Calculated properties

Within r²SCAN + transition-state theory with r²SCAN vibrations, HfSi2 in Cmcm (0.2 at.% excess Hf) (remark: this method missed its lab check on diffusion in compounds; a lower path may exist) is found to have an Ea(Hf, ∥ c, 300 °C) for net transport, non-tracer of 2.90 eV, a log10 D_Hf (cm²/s) at 100 °C, ∥ c, net transport, not tracer of -45.0, a log10 D_Hf (cm²/s) at 300 °C, ∥ c, net transport, not tracer of -31.3, a log10 D_Hf (cm²/s) at 400 °C, ∥ c, net transport, not tracer of -27.5, a c-axis diffusion prefactor D0 for net mass transport of Hf (non-tracer) of 2e-06 cm²/s and an activation volume of the non-tracer, net-transport diffusivity of Hf in the [001] direction of -1.61 atomic volumes.